a shorted Hf0.5Zr0.5O2-based FeCAP (Pca21 phase, (001) orientation) with WSi2(001) electrodes terminated by silicon (8 cation planes thick, ordered alloy, tetragonal WSi2 strained to fit the film, abrupt single-domain model, polarization counted from cubic fluorite) was studied in PBEsol on r2SCAN+rVV10 geometries (remark: the same calculation in HSE06 missed its lab check), where its electron barrier (interface that the polarization points away from) equals 1.28 eV, its electron barrier (interface that the polarization points toward) equals 1.83 eV, its hole barrier (interface that the polarization points away from) equals 2.78 eV and its hole barrier (interface that the polarization points toward) equals 2.23 eV.
Within PBEsol with a finer k-mesh on r2SCAN+rVV10 geometries, a RuAl/Hf0.5Zr0.5O2/RuAl capacitor (polar Pca2_1 (001) film, (110) electrodes, short-circuited) (6 cation planes thick, ordered alloy, CsCl-type RuAl strained to fit the film, abrupt single-domain model, polarization counted from cubic fluorite) (remark: the same calculation in HSE06 missed its lab check; the film is so thin that its interfaces distort its middle) is found to have an electron barrier (interface that the polarization points away from) of 1.38 eV, an electron barrier (interface that the polarization points toward) of 1.29 eV, a hole barrier (interface that the polarization points away from) of 2.66 eV and a hole barrier (interface that the polarization points toward) of 2.75 eV.